First-principles data

According to r²SCAN+rVV10, MoNi4 (space group I4/m) has an E_f of -0.04 eV per atom.
At the r2SCAN level, GaAcO3 (space group Pm-3m) shows an E_f of -2.96 eV per atom.
At the r2SCAN level, AgS2 (space group Pnnm) shows a total magnetic moment per atom of 0.00 μB/atom.
At the HSE06 level, TlAsSe2 (space group P1) shows a calculated smallest direct band-gap energy Eg,dir of 1.89 eV.
According to r2SCAN, LiGa2Te4 (space group P-3m1) has a cell volume per atom of 30.4 Å³ per atom.
According to r2SCAN, Os2FeSi (space group Fm-3m) has an E_f of -0.16 eV per atom.
According to r2SCAN, SrTbAl4 (space group R-3m) (remark: 4f moments left out) has a total magnetic moment per atom of 0.00 μB/atom.
At the r²SCAN level, GaAs grown in a hydrogen ambient (10^0 bar, 850 °C, anion share 0.5) with Be at a doping level of 10^19.65 cm⁻³ (remark: in holes, at the solubility limit) shows a log10 of the doping limit in cm⁻³ of 20.64.
According to GW (G0W0@r²SCAN), Cd2PdF6 (space group Cmce) (start: r²SCAN) has a calculated electronic band gap of 4.28 eV.
According to diffusion Monte Carlo on cohesion (with LDA's fixed nodes), KMgP (space group P4/nmm) has a DMC atomization energy per atom of 2.73 eV per atom.
At the r2SCAN level, Zr3Nb2Si3B (space group P6_3/mcm) shows an E_f of -0.89 eV per atom.
At the r2SCAN level, the (210) B2 RhZn surface shows an E_vac − EF of 4.46 eV.